DFT results

| Compound | Case | Method | Remark | In 3d chemical shift in binding energy, referenced to the average of all In sites in the defect-free film [eV] |
|---|---|---|---|---|
| amorphous form of InGaZnO4 | In atom (neighbours O at 2.03, 2.13, 2.17 and 2.22 Å; H at 1.78 Å; nearest metal Zn at 3.02 Å; 1.78 Å from the defect) at an O vacancy holding two H (charge +2; as one H on metal and a hydroxyl; the missing O was bonded to 3 In; nearest metals In at 2.0 Å, In at 2.1 Å, In at 2.3 Å, Zn at 3.1 Å and In at 3.2 Å) | HSE06 ΔSCF on r2SCAN geometries | not checked against measurements; a learned potential made the glass; without the cell's charged background, about 0.2 eV higher per unit of positive charge | 0.00 |